According to r2SCAN meta-GGA, neutral Bᵢ in YB₆ (yttrium boride) (Pm3̄m, cubic) (28-atom cell, Y-rich) has an E_f of 4.38 eV.

According to rev-vdW-DF2, a neutral H interstitial in FeI2 (P-3m1) (24-atom cell, I-rich) has an E_f of 0.80 eV.